Simulation summary

monoclinic CoGe, (100) face, 17.1 Å film by DFT-LDA -> density of states N(E) averaged over approximately EF ± 0.2 eV 0.699 states/eV per atom